formula & space group & theory & formation energy [eV/atom] \\
\hline
tetragonal CsMn$_2$AsPo & No. 123 & r²SCAN+rVV10 & -0.67 \\
orthorhombic LuRh$_4$Al$_3$ intermetallic & No. 65 & r2SCAN & -1.07 \\